Computed values

Calculations on the reaction Ta((CH3)3CN)(NH)* → Ta((CH3)3CNH)N* on N-terminated ε-TaN(10-11) with harmonic transition-state theory on optB88-vdW//rev-vdW-DF2 (remark: the same calculation in rev-vdW-DF2 missed its lab check on barriers) yield a log10 of the forward rate constant in s⁻¹ (200 °C) of -7.7, a log10 of the forward rate constant in s⁻¹ (300 °C) of -4.0, a log10 of the forward rate constant in s⁻¹ (400 °C) of -1.4 and a log10 of the backward rate constant in s⁻¹ (300 °C) of -1.9.

Calculations on the reaction Ti(N(CH3)2)(Cp)* → Ti(Cp)* + N(CH3)2* on Si-terminated C49-TiSi2(021) (axes a < c < b) with harmonic transition-state theory on r²SCAN+rVV10//rev-vdW-DF2 (remark: the same calculation in rev-vdW-DF2 missed its lab check on barriers; no saddle was found on the path) yield a log10 of the forward rate constant in s⁻¹ (200 °C) of 12.9, a log10 of the forward rate constant in s⁻¹ (300 °C) of 13.1, a log10 of the forward rate constant in s⁻¹ (400 °C) of 13.1 and a log10 of the backward rate constant in s⁻¹ (300 °C, per site at unit coverages) of 5.1.